compound	symmetry	theory	result
InNi$_7$O$_{12}$	#204	CHGNet 0.3.0 (machine-learned potential)	lowest zone-centre optic mode frequency (negative when imaginary) -110.9 1/cm
ZrNbTa$_2$Ge$_2$	#99	PET-OMat-S (machine-learned potential)	lowest zone-centre optic mode frequency (negative when imaginary) 92.56 1/cm
Ba$_4$Au$_2$AsP	#10	PET-OMat-S+D3(BJ) (machine-learned potential)	lowest zone-centre optic mode frequency (negative when imaginary) 25.58 1/cm
Li$_9$NTe$_3$	#221	DFT-PBEsol	lowest zone-centre optic mode frequency (negative when imaginary) 91.31 1/cm; ε$_∞$ (isotropic average) 5.853; strong-absorption edge at α = 10 × 10⁴ cm⁻¹ 3.443 eV; 589 nm reflectivity 22.23 %; refractive index at 589 nm 2.784; Im(ñ) at 589 nm 0.010
Mn2CoFe3	Cmmm	MEAM (force field)	lowest zone-centre optic mode frequency (negative when imaginary) 127.2 1/cm
Fr$_2$HfF$_6$	#164	PET-MAD-S 1.6 (machine-learned potential)	lowest zone-centre optic mode frequency (negative when imaginary) 46.17 1/cm
MgHfCo2	Fm-3m	DFT-PBEsol	lowest zone-centre optic mode frequency (negative when imaginary) 193.8 1/cm
Sc2Pt2Ge3	Cmcm	PET-OMat-S (machine-learned potential)	lowest zone-centre optic mode frequency (negative when imaginary) 19.31 1/cm